Relaxed structures from a DFT study of an adatom of Cr on free-standing monolayer phosphorene

They can include metastable forms and reference structures, such as a clean host or a free molecule. Learned potentials proposed many of the starting structures, and made any amorphous part.

A slab (CrP144, net moment 4 μB), relaxed in HSE06:
145
Lattice="19.7035 0 0 0 27.4992 0 0 0 18" pbc="T T F"
P 1.631 2.707 7.228
P 18.072 2.707 7.228
P 0 4.17 7.186
P 0 27.032 7.187
P 4.915 2.705 7.312
P 8.208 2.701 7.332
P 11.495 2.701 7.332
P 14.788 2.705 7.312
P 3.271 4.174 7.297
P 6.564 4.17 7.324
P 9.852 4.17 7.332
P 13.139 4.17 7.324
P 16.433 4.174 7.297
P 1.639 7.287 7.31
P 4.917 7.273 7.333
P 8.208 7.273 7.338
P 11.496 7.273 7.338
P 14.786 7.273 7.333
P 18.065 7.287 7.31
P 6.563 8.738 7.337
P 9.852 8.741 7.335
P 13.141 8.738 7.336
P 0 8.757 7.326
P 3.284 8.751 7.326
P 16.42 8.751 7.326
P 1.64 11.863 7.321
P 4.924 11.86 7.326
P 8.208 11.857 7.328
P 11.496 11.857 7.328
P 14.78 11.86 7.326
P 18.063 11.863 7.321
P 0 13.332 7.319
P 3.283 13.33 7.32
P 6.567 13.327 7.321
P 9.852 13.325 7.322
P 13.137 13.327 7.322
P 16.421 13.33 7.32
P 1.642 16.45 7.309
P 18.062 16.45 7.309
P 4.925 16.45 7.311
P 8.21 16.45 7.312
P 11.494 16.45 7.312
P 14.779 16.45 7.311
P 0 17.919 7.304
P 3.283 17.919 7.306
P 6.567 17.919 7.309
P 9.852 17.92 7.309
P 13.136 17.919 7.309
P 16.421 17.919 7.306
P 1.644 21.036 7.3
P 4.927 21.04 7.308
P 8.21 21.049 7.311
P 11.494 21.049 7.311
P 14.776 21.04 7.308
P 18.06 21.036 7.3
P 0 22.503 7.292
P 3.285 22.507 7.301
P 6.565 22.515 7.313
P 9.852 22.518 7.317
P 13.139 22.515 7.313
P 16.419 22.507 7.301
P 1.663 25.593 7.279
P 4.919 25.647 7.327
P 8.207 25.64 7.33
P 11.497 25.64 7.33
P 14.785 25.647 7.328
P 18.04 25.593 7.279
P 3.267 27.105 7.326
P 6.565 27.111 7.337
P 9.852 27.107 7.337
P 13.139 27.111 7.337
P 16.437 27.105 7.326
P 0 0.306 9.311
P 1.568 1.834 9.337
P 18.136 1.834 9.337
P 0 5.033 9.325
P 3.271 0.428 9.423
P 6.556 0.429 9.416
P 9.852 0.422 9.417
P 13.147 0.429 9.416
P 16.433 0.429 9.423
P 4.912 1.902 9.399
P 8.207 1.893 9.415
P 11.497 1.893 9.415
P 14.791 1.902 9.399
P 3.264 4.971 9.395
P 6.563 4.98 9.405
P 9.852 4.984 9.413
P 13.141 4.98 9.405
P 16.439 4.971 9.394
P 4.912 6.44 9.41
P 14.792 6.44 9.41
P 1.651 6.471 9.408
P 8.206 6.451 9.414
P 11.498 6.451 9.414
P 18.052 6.471 9.408
P 0 9.577 9.414
P 3.279 9.573 9.408
P 6.564 9.57 9.411
P 9.852 9.569 9.409
P 13.14 9.57 9.411
P 16.425 9.573 9.408
P 1.64 11.045 9.405
P 4.922 11.04 9.406
P 8.208 11.038 9.407
P 11.495 11.038 9.407
P 14.781 11.04 9.406
P 18.063 11.045 9.405
P 0 14.162 9.397
P 3.282 14.162 9.396
P 6.567 14.161 9.395
P 9.852 14.159 9.394
P 13.137 14.161 9.395
P 16.422 14.162 9.396
P 1.641 15.631 9.391
P 4.925 15.63 9.391
P 8.21 15.629 9.39
P 11.494 15.629 9.39
P 14.779 15.63 9.391
P 18.063 15.631 9.391
P 0 18.746 9.383
P 3.282 18.747 9.384
P 6.568 18.747 9.385
P 9.852 18.749 9.384
P 13.136 18.747 9.385
P 16.422 18.747 9.384
P 1.64 20.216 9.383
P 4.925 20.215 9.385
P 8.209 20.217 9.385
P 11.495 20.217 9.385
P 14.779 20.215 9.385
P 18.063 20.216 9.383
P 0 23.321 9.378
P 3.277 23.331 9.382
P 6.563 23.336 9.392
P 9.852 23.337 9.396
P 13.141 23.336 9.392
P 16.427 23.331 9.383
P 1.633 24.796 9.379
P 4.917 24.801 9.397
P 8.207 24.804 9.401
P 11.497 24.804 9.401
P 14.787 24.801 9.397
P 18.071 24.796 9.379
Cr 0.001 3.123 10.814

A slab (CrP144, charge +2, net moment 4 μB), relaxed in HSE06:
145
Lattice="19.7035 0 0 0 27.4992 0 0 0 18" pbc="T T F"
P 1.642 2.805 7.211
P 1.642 25.619 7.24
P 4.921 2.725 7.331
P 8.211 2.704 7.343
P 11.494 2.705 7.345
P 14.776 2.704 7.343
P 18.066 2.724 7.331
P 3.315 4.239 7.299
P 6.576 4.178 7.346
P 16.412 4.178 7.347
P 19.672 4.239 7.299
P 1.642 16.43 7.343
P 4.929 16.434 7.346
P 18.058 16.433 7.346
P -0.001 17.899 7.331
P 3.284 17.899 7.331
P 6.569 17.904 7.334
P 9.851 17.908 7.336
P 13.136 17.908 7.336
P 16.419 17.904 7.334
P 1.642 20.997 7.293
P 4.939 21.007 7.295
P 8.213 21.032 7.31
P 11.494 21.037 7.312
P 14.774 21.032 7.31
P 18.048 21.007 7.295
P 3.287 22.465 7.28
P 6.567 22.494 7.299
P 9.852 22.502 7.305
P 13.136 22.502 7.305
P 16.42 22.494 7.299
P 19.7 22.465 7.28
P 4.932 25.616 7.298
P 8.211 25.625 7.304
P 11.494 25.627 7.308
P 14.777 25.625 7.304
P 18.056 25.616 7.298
P 3.289 27.082 7.272
P 6.567 27.094 7.306
P 9.852 27.094 7.317
P 13.136 27.094 7.317
P 16.42 27.094 7.307
P 19.699 27.082 7.272
P 9.853 4.17 7.354
P 13.135 4.17 7.354
P 1.642 7.314 7.352
P 4.93 7.308 7.359
P 8.21 7.297 7.369
P 11.494 7.294 7.374
P 14.778 7.297 7.37
P 18.057 7.308 7.36
P 3.289 8.779 7.364
P 6.575 8.771 7.375
P 9.854 8.758 7.381
P 13.134 8.758 7.382
P 16.413 8.771 7.375
P 19.698 8.778 7.365
P 1.642 11.868 7.376
P 4.927 11.868 7.379
P 8.211 11.869 7.383
P 11.494 11.869 7.384
P 14.777 11.869 7.383
P 18.06 11.868 7.379
P -0.001 13.336 7.372
P 3.285 13.336 7.372
P 6.569 13.334 7.375
P 9.852 13.332 7.377
P 13.135 13.332 7.378
P 16.418 13.334 7.375
P 8.212 16.44 7.351
P 11.494 16.445 7.353
P 14.775 16.44 7.351
P 0.046 0.49 9.319
P 3.238 0.49 9.318
P 1.642 2 9.286
P 1.642 24.695 9.281
P 6.564 0.398 9.395
P 9.851 0.397 9.407
P 13.137 0.397 9.407
P 16.423 0.398 9.395
P 4.941 1.892 9.419
P 8.209 1.866 9.419
P 11.494 1.864 9.42
P 14.779 1.866 9.419
P 18.047 1.892 9.419
P 0.003 5.01 9.397
P 3.281 5.01 9.397
P 6.564 4.995 9.429
P 9.85 4.988 9.438
P 13.138 4.988 9.438
P 16.424 4.995 9.429
P 1.642 6.481 9.423
P 4.928 6.471 9.433
P 8.21 6.457 9.444
P 11.494 6.45 9.447
P 14.777 6.457 9.444
P 18.059 6.471 9.433
P 0 14.166 9.448
P 3.284 14.166 9.447
P 1.642 15.635 9.433
P 4.925 15.636 9.435
P 8.209 15.636 9.439
P 11.494 15.636 9.441
P 14.778 15.636 9.439
P 18.062 15.636 9.435
P 3.286 18.737 9.403
P 6.571 18.746 9.406
P 16.416 18.746 9.406
P 19.701 18.737 9.403
P 9.852 18.756 9.407
P 13.135 18.756 9.407
P 1.642 20.203 9.381
P 4.925 20.209 9.384
P 8.208 20.218 9.395
P 11.494 20.22 9.396
P 14.779 20.218 9.395
P 18.062 20.209 9.384
P 3.313 23.275 9.365
P 6.571 23.321 9.381
P 9.852 23.331 9.384
P 13.136 23.331 9.384
P 16.416 23.321 9.381
P 19.674 23.275 9.365
P 4.922 24.783 9.372
P 8.208 24.795 9.383
P 11.494 24.796 9.386
P 14.78 24.795 9.383
P 18.065 24.783 9.372
P 0 9.581 9.451
P 3.283 9.581 9.451
P 6.568 9.582 9.459
P 9.851 9.581 9.464
P 13.136 9.581 9.464
P 16.42 9.582 9.459
P 8.21 11.048 9.464
P 11.494 11.044 9.465
P 14.777 11.048 9.464
P 1.642 11.052 9.457
P 4.926 11.051 9.46
P 18.062 11.051 9.46
P 6.568 14.169 9.45
P 9.852 14.173 9.452
P 13.136 14.173 9.452
P 16.42 14.169 9.45
Cr 1.642 26.642 10.789

A slab (CrP144, charge -1, net moment 3 μB), relaxed in r2SCAN+rVV10:
145
Lattice="19.7268 0 0 0 27.5215 0 0 0 18" pbc="T T F"
P 8.221 2.744 7.414
P 11.488 2.749 7.434
P 9.851 4.225 7.428
P 16.356 4.3 7.404
P 9.89 27.045 7.443
P 1.659 2.613 7.535
P 4.949 2.708 7.479
P 14.77 2.753 7.492
P 3.261 4.137 7.523
P 6.568 4.206 7.456
P 13.13 4.212 7.478
P 4.902 7.285 7.546
P 8.19 7.331 7.491
P 11.485 7.361 7.46
P 14.751 7.361 7.485
P 6.527 8.777 7.532
P 9.826 8.813 7.498
P 16.456 8.76 7.548
P 13.116 8.853 7.479
P 8.2 11.893 7.544
P 11.491 11.899 7.54
P 14.796 11.887 7.55
P 9.844 13.365 7.548
P 9.88 22.491 7.543
P 8.24 25.581 7.49
P 11.535 25.57 7.487
P 6.601 27.053 7.481
P 13.165 27.062 7.478
P 19.713 4.075 7.568
P 1.614 7.251 7.614
P 18.092 7.275 7.578
P 0.002 8.746 7.58
P 3.245 8.728 7.586
P 1.634 11.876 7.581
P 4.911 11.882 7.564
P 18.081 11.88 7.573
P 19.723 13.347 7.58
P 3.271 13.35 7.575
P 6.552 13.355 7.56
P 13.149 13.356 7.552
P 16.442 13.353 7.567
P 1.641 16.468 7.584
P 4.926 16.465 7.571
P 8.218 16.462 7.562
P 11.515 16.462 7.563
P 14.806 16.467 7.576
P 18.089 16.47 7.586
P 0.003 17.941 7.593
P 3.285 17.936 7.581
P 6.574 17.931 7.566
P 9.868 17.927 7.563
P 13.16 17.932 7.572
P 16.448 17.939 7.588
P 4.936 21.03 7.567
P 8.235 21.02 7.553
P 11.535 21.035 7.563
P 1.642 21.065 7.607
P 14.83 21.061 7.596
P 18.103 21.077 7.621
P 3.301 22.513 7.588
P 6.59 22.488 7.551
P 13.175 22.514 7.577
P 16.462 22.544 7.631
P 0.014 22.551 7.647
P 4.951 25.588 7.552
P 14.852 25.643 7.606
P 3.34 27.084 7.639
P 17.934 2.753 7.669
P 1.634 25.69 7.689
P 18.144 25.706 7.74
P 16.478 27.138 7.695
P 0.022 27.195 7.92
P 9.879 0.415 9.513
P 13.083 0.433 9.529
P 8.275 1.888 9.501
P 11.474 1.899 9.513
P 9.854 5.029 9.533
P 16.328 5.049 9.527
P 11.474 6.513 9.548
P 6.67 0.421 9.552
P 1.854 1.757 9.64
P 5.082 1.912 9.581
P 14.709 1.891 9.614
P 3.3 4.939 9.638
P 19.708 4.945 9.636
P 6.588 4.988 9.57
P 13.115 5.054 9.57
P 4.925 6.431 9.631
P 8.204 6.482 9.573
P 14.732 6.556 9.568
P 6.558 9.583 9.635
P 9.844 9.594 9.609
P 13.123 9.599 9.597
P 16.425 9.578 9.646
P 8.198 11.057 9.634
P 11.482 11.07 9.63
P 14.782 11.051 9.638
P 9.855 14.17 9.648
P 6.615 23.319 9.643
P 9.884 23.336 9.628
P 8.244 24.8 9.604
P 11.516 24.814 9.607
P 3.519 0.401 9.731
P 1.652 6.406 9.724
P 18.036 6.428 9.672
P 3.273 9.577 9.677
P 19.713 9.581 9.673
P 1.632 11.048 9.68
P 4.914 11.049 9.659
P 18.068 11.048 9.668
P 3.284 14.172 9.674
P 6.568 14.171 9.659
P 13.149 14.165 9.652
P 16.437 14.167 9.666
P 19.725 14.17 9.678
P 1.641 15.64 9.68
P 4.927 15.642 9.669
P 8.213 15.64 9.658
P 11.505 15.634 9.655
P 14.793 15.635 9.667
P 18.081 15.637 9.679
P 6.585 18.748 9.663
P 9.874 18.748 9.658
P 0.01 18.756 9.693
P 3.298 18.752 9.68
P 13.16 18.752 9.667
P 16.448 18.755 9.687
P 1.657 20.222 9.697
P 4.944 20.219 9.668
P 8.231 20.215 9.654
P 11.516 20.219 9.659
P 14.803 20.222 9.684
P 18.093 20.224 9.705
P 3.328 23.32 9.686
P 13.156 23.347 9.666
P 16.439 23.35 9.734
P 4.976 24.785 9.655
P 14.794 24.824 9.7
P 16.357 0.465 9.772
P 17.512 2.326 9.79
P 0.03 23.345 9.757
P 1.696 24.796 9.753
P 18.096 24.81 9.793
P 0.292 0.31 10.051
Cr 19.627 2.609 10.596

A slab (CrP144, charge -1, net moment 5 μB), relaxed in r2SCAN+rVV10:
145
Lattice="19.7268 0 0 0 27.5215 0 0 0 18" pbc="T T F"
P 8.218 2.733 7.428
P 11.485 2.74 7.444
P 9.847 4.215 7.431
P 16.35 4.3 7.392
P 11.481 7.354 7.445
P 1.653 2.604 7.54
P 4.946 2.695 7.49
P 14.767 2.749 7.489
P 3.257 4.125 7.52
P 19.713 4.072 7.547
P 6.564 4.194 7.46
P 13.124 4.205 7.475
P 4.897 7.275 7.534
P 8.185 7.325 7.479
P 14.745 7.355 7.465
P 6.522 8.768 7.515
P 9.822 8.807 7.48
P 13.11 8.848 7.458
P 16.452 8.753 7.522
P 4.906 11.879 7.54
P 8.195 11.891 7.52
P 11.487 11.897 7.514
P 14.791 11.885 7.519
P 18.077 11.877 7.541
P 3.266 13.349 7.549
P 19.719 13.345 7.55
P 6.547 13.353 7.537
P 9.84 13.364 7.525
P 13.144 13.355 7.526
P 16.439 13.351 7.536
P 8.24 25.577 7.523
P 11.534 25.566 7.518
P 6.599 27.047 7.51
P 9.889 27.04 7.471
P 13.164 27.057 7.502
P 17.932 2.753 7.642
P 1.609 7.242 7.597
P 18.087 7.266 7.557
P 3.239 8.72 7.567
P 19.724 8.736 7.556
P 1.63 11.874 7.551
P 1.638 16.473 7.568
P 4.923 16.47 7.559
P 8.215 16.467 7.552
P 11.512 16.467 7.551
P 14.803 16.472 7.559
P 18.086 16.475 7.568
P 0 17.946 7.584
P 3.281 17.941 7.576
P 6.571 17.935 7.564
P 9.865 17.932 7.561
P 13.157 17.938 7.567
P 16.445 17.943 7.58
P 4.933 21.034 7.585
P 8.234 21.024 7.573
P 11.534 21.04 7.581
P 1.639 21.067 7.621
P 14.827 21.064 7.611
P 18.101 21.082 7.634
P 3.297 22.517 7.611
P 6.588 22.491 7.577
P 9.878 22.494 7.57
P 13.174 22.518 7.601
P 4.949 25.584 7.582
P 14.85 25.638 7.632
P 16.46 22.547 7.65
P 0.013 22.553 7.666
P 1.633 25.682 7.714
P 3.336 27.079 7.663
P 16.477 27.131 7.71
P 18.143 25.699 7.762
P 0.023 27.189 7.938
P 9.88 0.418 9.537
P 13.088 0.442 9.548
P 8.273 1.889 9.518
P 11.475 1.904 9.527
P 9.851 5.032 9.53
P 16.324 5.045 9.519
P 11.472 6.517 9.535
P 6.667 0.422 9.577
P 5.077 1.913 9.596
P 14.714 1.901 9.618
P 3.294 4.935 9.631
P 19.698 4.942 9.62
P 6.584 4.989 9.569
P 13.113 5.057 9.563
P 4.919 6.43 9.621
P 8.2 6.483 9.564
P 14.732 6.556 9.551
P 6.553 9.582 9.614
P 9.84 9.594 9.588
P 13.12 9.599 9.574
P 16.421 9.576 9.617
P 19.707 9.58 9.646
P 4.908 11.048 9.634
P 14.78 11.05 9.608
P 18.063 11.047 9.637
P 8.193 11.056 9.61
P 11.479 11.07 9.604
P 3.278 14.166 9.649
P 6.564 14.165 9.637
P 9.852 14.164 9.626
P 13.147 14.158 9.627
P 16.434 14.16 9.638
P 19.72 14.163 9.649
P 8.209 15.633 9.641
P 11.503 15.626 9.638
P 14.791 15.628 9.646
P 8.242 24.797 9.636
P 11.516 24.812 9.638
P 1.849 1.756 9.657
P 1.644 6.4 9.709
P 18.03 6.43 9.656
P 3.267 9.576 9.653
P 1.626 11.046 9.65
P 1.635 15.633 9.659
P 4.922 15.635 9.651
P 18.077 15.63 9.657
P 0.006 18.747 9.691
P 3.294 18.743 9.68
P 6.582 18.739 9.666
P 9.872 18.738 9.66
P 13.159 18.742 9.668
P 16.446 18.745 9.684
P 1.652 20.213 9.706
P 4.94 20.21 9.679
P 8.228 20.206 9.667
P 11.515 20.209 9.672
P 14.802 20.213 9.694
P 18.09 20.215 9.713
P 3.325 23.316 9.712
P 6.612 23.315 9.671
P 9.883 23.333 9.657
P 13.156 23.344 9.693
P 4.973 24.781 9.684
P 14.794 24.822 9.728
P 3.514 0.401 9.752
P 16.365 0.48 9.78
P 17.524 2.336 9.77
P 0.027 23.341 9.779
P 16.438 23.346 9.757
P 1.693 24.793 9.78
P 18.094 24.808 9.818
P 0.28 0.313 10.072
Cr 19.626 2.621 10.608

A slab (CrP144, charge -1, net moment 5 μB), relaxed in r2SCAN+rVV10:
145
Lattice="19.7268 0 0 0 27.5215 0 0 0 18" pbc="T T F"
P 1.628 25.648 7.209
P 18.099 25.648 7.207
P 0 27.117 7.179
P 1.654 21.032 7.349
P 18.073 21.032 7.347
P 0 22.478 7.257
P 4.916 25.644 7.318
P 8.217 25.639 7.339
P 11.508 25.639 7.337
P 14.81 25.644 7.314
P 3.27 27.116 7.292
P 6.569 27.107 7.33
P 9.863 27.11 7.339
P 13.156 27.107 7.327
P 16.456 27.116 7.29
P 1.635 2.713 7.352
P 4.918 2.705 7.367
P 8.215 2.708 7.37
P 11.51 2.708 7.368
P 14.808 2.705 7.364
P 18.091 2.713 7.351
P 0 4.185 7.384
P 3.28 4.18 7.38
P 6.565 4.171 7.39
P 9.863 4.176 7.385
P 13.161 4.17 7.387
P 16.446 4.179 7.377
P 1.639 7.294 7.409
P 4.926 7.294 7.415
P 8.215 7.292 7.418
P 11.51 7.293 7.417
P 14.8 7.294 7.412
P 18.087 7.294 7.407
P 0 8.766 7.422
P 3.282 8.762 7.425
P 6.571 8.762 7.428
P 9.863 8.758 7.427
P 13.155 8.762 7.425
P 16.445 8.762 7.423
P 1.641 11.879 7.431
P 4.927 11.88 7.434
P 8.217 11.881 7.436
P 11.508 11.881 7.435
P 14.799 11.88 7.432
P 18.086 11.879 7.429
P 0 13.349 7.426
P 3.283 13.348 7.43
P 6.571 13.348 7.434
P 9.863 13.348 7.434
P 13.154 13.348 7.432
P 16.443 13.348 7.427
P 1.642 16.464 7.411
P 4.927 16.467 7.418
P 8.217 16.472 7.42
P 11.508 16.472 7.418
P 14.799 16.467 7.416
P 18.085 16.464 7.409
P 0 17.932 7.386
P 3.283 17.934 7.398
P 6.57 17.938 7.408
P 9.863 17.94 7.41
P 13.156 17.938 7.406
P 16.443 17.934 7.395
P 4.919 21.069 7.381
P 8.213 21.061 7.383
P 11.512 21.061 7.381
P 14.807 21.069 7.378
P 3.268 22.533 7.367
P 6.568 22.53 7.37
P 9.863 22.527 7.368
P 13.157 22.53 7.367
P 16.458 22.533 7.364
P -0.001 0.439 9.363
P 3.265 0.365 9.422
P 6.567 0.39 9.43
P 9.863 0.396 9.436
P 13.159 0.39 9.427
P 16.46 0.365 9.42
P 14.818 1.841 9.448
P 11.514 1.86 9.449
P -0.001 23.307 9.392
P 13.167 23.38 9.449
P 1.594 24.819 9.36
P 8.216 24.836 9.438
P 11.511 24.836 9.436
P 18.131 24.819 9.358
P 4.917 24.853 9.428
P 14.809 24.853 9.424
P 4.908 1.841 9.451
P 1.658 1.874 9.463
P 8.212 1.86 9.45
P 18.068 1.874 9.462
P -0.001 4.984 9.505
P 3.279 4.979 9.491
P 6.568 4.978 9.489
P 9.863 4.979 9.483
P 13.158 4.978 9.486
P 16.446 4.979 9.489
P 4.923 6.448 9.502
P 8.216 6.445 9.501
P 11.511 6.446 9.499
P 14.803 6.448 9.499
P 1.641 6.452 9.506
P 18.085 6.452 9.505
P -0.001 9.581 9.529
P 3.283 9.581 9.527
P 6.571 9.581 9.522
P 9.863 9.58 9.519
P 13.155 9.581 9.52
P 16.443 9.58 9.525
P 8.217 11.049 9.525
P 11.509 11.049 9.524
P 1.641 11.051 9.53
P 4.926 11.05 9.527
P 14.8 11.05 9.525
P 18.085 11.051 9.529
P -0.001 14.183 9.524
P 3.282 14.184 9.524
P 6.572 14.184 9.522
P 9.863 14.186 9.52
P 13.155 14.184 9.52
P 16.444 14.184 9.522
P 1.64 15.654 9.519
P 4.927 15.653 9.517
P 8.216 15.653 9.514
P 11.51 15.653 9.512
P 14.799 15.653 9.515
P 18.085 15.654 9.518
P -0.001 18.776 9.486
P 3.277 18.782 9.489
P 6.567 18.786 9.491
P 9.863 18.785 9.492
P 13.159 18.786 9.489
P 16.448 18.783 9.486
P 1.634 20.249 9.477
P 18.092 20.249 9.475
P 4.92 20.253 9.48
P 8.215 20.252 9.48
P 11.512 20.252 9.478
P 14.806 20.253 9.477
P 3.275 23.379 9.468
P 6.56 23.38 9.452
P 9.863 23.367 9.45
P 16.451 23.379 9.466
Cr -0.001 26.035 10.821

A slab (CrP144, charge -1, net moment 3 μB), relaxed in r2SCAN+rVV10:
145
Lattice="19.7268 0 0 0 27.5215 0 0 0 18" pbc="T T F"
P 0 27.093 7.194
P 0 22.444 7.329
P 1.637 25.631 7.269
P 18.089 25.631 7.27
P 3.284 27.099 7.328
P 16.443 27.099 7.329
P 1.643 2.72 7.359
P 4.934 2.713 7.373
P 8.224 2.711 7.372
P 11.502 2.711 7.372
P 14.793 2.713 7.374
P 18.083 2.72 7.36
P 0 4.189 7.391
P 3.292 4.186 7.388
P 6.58 4.18 7.395
P 9.863 4.185 7.391
P 13.147 4.18 7.395
P 16.434 4.186 7.389
P 4.935 25.633 7.369
P 8.226 25.626 7.386
P 11.5 25.626 7.386
P 14.792 25.633 7.369
P 6.585 27.099 7.361
P 9.863 27.101 7.366
P 13.142 27.099 7.36
P 1.644 7.317 7.457
P 4.937 7.315 7.459
P 8.224 7.311 7.454
P 11.503 7.311 7.455
P 14.789 7.315 7.46
P 18.082 7.317 7.458
P -0.001 8.785 7.492
P 3.292 8.783 7.492
P 6.583 8.781 7.489
P 9.863 8.781 7.487
P 13.144 8.782 7.49
P 16.435 8.783 7.493
P 8.225 11.896 7.549
P 11.501 11.895 7.549
P 0 17.927 7.546
P 1.665 21.007 7.461
P 8.223 21.048 7.503
P 11.504 21.048 7.503
P 18.061 21.007 7.462
P 4.933 21.059 7.505
P 14.793 21.059 7.506
P 3.277 22.515 7.466
P 6.582 22.52 7.471
P 9.863 22.518 7.468
P 13.144 22.52 7.472
P 16.449 22.515 7.467
P 1.645 11.897 7.554
P 4.938 11.898 7.554
P 14.788 11.898 7.555
P 18.08 11.897 7.555
P 0 13.363 7.57
P 3.292 13.363 7.571
P 6.583 13.364 7.57
P 9.863 13.367 7.566
P 13.143 13.363 7.57
P 16.434 13.363 7.573
P 1.647 16.463 7.571
P 4.941 16.466 7.574
P 8.225 16.471 7.574
P 11.501 16.47 7.573
P 14.786 16.466 7.575
P 18.079 16.463 7.572
P 3.293 17.929 7.554
P 6.581 17.936 7.56
P 9.863 17.942 7.559
P 13.145 17.936 7.56
P 16.433 17.929 7.555
P 0 0.432 9.363
P 3.276 0.388 9.433
P 16.45 0.388 9.434
P 1.569 24.809 9.418
P 18.157 24.809 9.419
P 6.579 0.402 9.459
P 9.863 0.409 9.472
P 13.147 0.402 9.459
P 1.651 1.875 9.458
P 4.925 1.857 9.458
P 8.219 1.875 9.471
P 11.507 1.875 9.472
P 14.802 1.857 9.459
P 18.076 1.875 9.458
P 0 4.977 9.504
P 3.289 4.975 9.497
P 6.579 4.971 9.507
P 9.863 4.973 9.513
P 13.147 4.971 9.508
P 16.438 4.975 9.498
P 1.645 6.443 9.531
P 4.936 6.44 9.533
P 8.221 6.44 9.54
P 11.505 6.44 9.54
P 14.79 6.44 9.534
P 18.082 6.443 9.532
P 0 23.28 9.451
P 3.28 23.404 9.548
P 6.571 23.396 9.548
P 13.155 23.396 9.548
P 16.447 23.405 9.548
P 4.929 24.87 9.488
P 8.221 24.859 9.514
P 11.505 24.859 9.514
P 14.798 24.87 9.489
P 0 9.568 9.603
P 3.291 9.567 9.602
P 6.581 9.564 9.606
P 9.863 9.563 9.612
P 13.145 9.564 9.607
P 16.435 9.567 9.603
P 1.646 11.035 9.631
P 4.938 11.035 9.633
P 8.223 11.034 9.638
P 11.503 11.035 9.638
P 14.789 11.034 9.634
P 18.081 11.035 9.632
P 0 18.786 9.628
P 3.286 18.795 9.631
P 6.577 18.797 9.646
P 13.149 18.797 9.646
P 16.44 18.795 9.632
P 1.638 20.26 9.594
P 4.931 20.265 9.612
P 8.22 20.267 9.624
P 11.506 20.267 9.624
P 14.796 20.265 9.613
P 18.089 20.26 9.595
P 9.863 23.388 9.555
P 0 14.179 9.668
P 3.291 14.18 9.667
P 6.582 14.178 9.675
P 9.863 14.179 9.678
P 13.144 14.177 9.675
P 16.435 14.18 9.669
P 1.645 15.649 9.669
P 4.938 15.648 9.672
P 14.788 15.648 9.673
P 18.082 15.649 9.671
P 8.223 15.65 9.68
P 11.504 15.65 9.68
P 9.863 18.797 9.653
Cr 0 26.067 10.806

A slab (CrP144, charge -1, net moment 5 μB), relaxed in HSE06:
145
Lattice="19.7035 0 0 0 27.4992 0 0 0 18" pbc="T T F"
P 0 27.091 7.142
P 0.001 22.467 7.212
P 1.618 25.62 7.174
P 18.086 25.62 7.172
P 16.445 27.088 7.248
P 1.631 2.702 7.301
P 4.91 2.694 7.322
P 8.206 2.698 7.324
P 11.497 2.698 7.322
P 14.793 2.694 7.318
P 18.073 2.702 7.3
P 0.001 4.176 7.335
P 3.274 4.167 7.331
P 6.556 4.159 7.343
P 9.851 4.166 7.337
P 13.147 4.159 7.34
P 16.43 4.167 7.328
P 0.001 17.921 7.342
P 1.651 21.019 7.309
P 8.204 21.045 7.345
P 11.499 21.045 7.343
P 18.054 21.019 7.308
P 4.911 21.056 7.342
P 14.793 21.057 7.339
P 3.262 22.52 7.329
P 6.561 22.514 7.332
P 9.852 22.509 7.33
P 13.143 22.514 7.329
P 16.443 22.521 7.327
P 4.906 25.62 7.278
P 8.207 25.615 7.298
P 11.496 25.615 7.296
P 14.798 25.62 7.274
P 3.259 27.088 7.25
P 6.559 27.08 7.288
P 9.851 27.084 7.296
P 13.144 27.08 7.285
P 1.637 7.282 7.357
P 4.92 7.283 7.365
P 8.206 7.282 7.369
P 11.497 7.282 7.367
P 14.783 7.284 7.362
P 18.067 7.282 7.355
P 9.851 8.748 7.378
P 0 8.754 7.372
P 3.278 8.75 7.376
P 6.563 8.751 7.379
P 13.14 8.751 7.376
P 16.426 8.75 7.373
P 1.639 11.868 7.383
P 4.922 11.87 7.388
P 8.208 11.87 7.39
P 11.495 11.87 7.388
P 14.782 11.87 7.385
P 18.065 11.869 7.381
P 0.001 13.338 7.379
P 3.28 13.337 7.384
P 6.564 13.337 7.389
P 9.851 13.337 7.389
P 13.139 13.337 7.386
P 16.424 13.337 7.381
P 1.64 16.453 7.367
P 4.921 16.456 7.376
P 8.208 16.459 7.378
P 11.495 16.459 7.377
P 14.783 16.456 7.373
P 18.064 16.453 7.366
P 3.279 17.923 7.355
P 6.563 17.925 7.367
P 9.852 17.926 7.37
P 13.141 17.925 7.364
P 16.425 17.923 7.352
P -0.001 0.44 9.324
P 0 23.287 9.337
P 1.587 24.8 9.323
P 18.116 24.8 9.321
P 3.256 0.36 9.366
P 6.558 0.386 9.373
P 9.852 0.392 9.379
P 13.146 0.386 9.37
P 16.447 0.36 9.363
P 4.899 1.834 9.392
P 14.805 1.834 9.389
P 1.655 1.873 9.404
P 8.202 1.855 9.391
P 11.502 1.855 9.39
P 18.047 1.874 9.403
P 0 4.974 9.444
P 3.275 4.969 9.428
P 6.56 4.97 9.427
P 9.852 4.97 9.422
P 13.144 4.97 9.424
P 16.429 4.968 9.425
P 1.639 6.442 9.44
P 4.916 6.437 9.438
P 8.206 6.436 9.437
P 11.498 6.436 9.436
P 14.787 6.437 9.434
P 18.064 6.442 9.439
P 0 18.762 9.428
P 3.272 18.769 9.432
P 6.558 18.771 9.437
P 9.852 18.77 9.439
P 13.146 18.771 9.434
P 16.431 18.769 9.43
P 1.631 20.236 9.424
P 4.914 20.238 9.426
P 8.205 20.235 9.427
P 11.499 20.236 9.426
P 14.79 20.239 9.423
P 18.072 20.236 9.422
P 9.852 23.349 9.399
P 3.267 23.36 9.419
P 6.55 23.362 9.4
P 13.154 23.362 9.398
P 16.437 23.361 9.417
P 4.907 24.834 9.374
P 8.206 24.817 9.384
P 11.498 24.817 9.383
P 14.797 24.834 9.371
P 0 9.568 9.464
P 3.279 9.568 9.463
P 6.564 9.569 9.46
P 9.852 9.568 9.457
P 13.14 9.569 9.457
P 16.424 9.568 9.46
P 1.639 11.038 9.466
P 4.921 11.037 9.465
P 8.208 11.036 9.464
P 11.496 11.036 9.462
P 14.783 11.037 9.462
P 18.064 11.038 9.465
P 0 14.171 9.463
P 3.278 14.172 9.464
P 6.564 14.171 9.464
P 9.852 14.172 9.463
P 13.14 14.171 9.461
P 16.425 14.172 9.461
P 1.638 15.642 9.46
P 4.921 15.639 9.46
P 8.207 15.639 9.458
P 11.497 15.639 9.456
P 14.783 15.64 9.457
P 18.065 15.642 9.459
Cr -0.001 26.038 10.858
